DFT results

Calculations on Ni3Ga in No. 194 with DFT (r2SCAN) yield a modulus of rigidity of 83 GPa and a modulus of elasticity in tension of 219 GPa.
Calculations on Tm2MgTiO6 in No. 14 with DFT (r2SCAN) yield a modulus of rigidity of 101 GPa and a modulus of elasticity in tension of 256 GPa.
Calculations on NiIr3B3 in No. 148 with DFT (r2SCAN) yield a modulus of rigidity of 78 GPa and a modulus of elasticity in tension of 212 GPa.
Calculations on CaAl2Sb2O7 in No. 155 with DFT (r2SCAN) yield a modulus of rigidity of 29 GPa and a modulus of elasticity in tension of 77 GPa.
With DFT (r2SCAN), we obtain for ScIr2Al in No. 225 a modulus of rigidity of 121 GPa and a modulus of elasticity in tension of 305 GPa.
Calculations on Ta4MoC4 in P3m1 with DFT (r2SCAN) yield a modulus of rigidity of 172 GPa and a modulus of elasticity in tension of 436 GPa.
With DFT (r2SCAN), we obtain for Co19Si8B4 in No. 5 a modulus of rigidity of 106 GPa and a modulus of elasticity in tension of 277 GPa.
Calculations on Zr2Cu in No. 140 with DFT (r2SCAN) yield a modulus of rigidity of 10 GPa and a modulus of elasticity in tension of 28 GPa.
Calculations on CrSi23O48 in No. 5 with DFT (r2SCAN) yield a modulus of rigidity of 41 GPa and a modulus of elasticity in tension of 91 GPa.
Calculations on Zn15FeHf16O48 in No. 1 with DFT (r2SCAN) yield a modulus of rigidity of 77 GPa and a modulus of elasticity in tension of 205 GPa.
Calculations on VNi4Zn3 in No. 139 with DFT (r2SCAN) yield a modulus of rigidity of 45 GPa and a modulus of elasticity in tension of 123 GPa.
Calculations on Ti2Ga5 in No. 127 with DFT (r2SCAN) yield a modulus of rigidity of 72 GPa and a modulus of elasticity in tension of 176 GPa.
With DFT (r2SCAN), we obtain for Hf2NbPb in No. 123 a modulus of rigidity of 54 GPa and a modulus of elasticity in tension of 141 GPa.
With r2SCAN+rVV10, we obtain for CuC6O4N6H4 in No. 12 a modulus of rigidity of 9 GPa and a modulus of elasticity in tension of 23 GPa.
Calculations on Cs2K2Au in No. 123 with r2SCAN+rVV10 yield a modulus of rigidity of 3 GPa and a modulus of elasticity in tension of 7 GPa.
Calculations on Bi3O3S in R-3 with r2SCAN+rVV10 yield a modulus of rigidity of 29 GPa and a modulus of elasticity in tension of 70 GPa.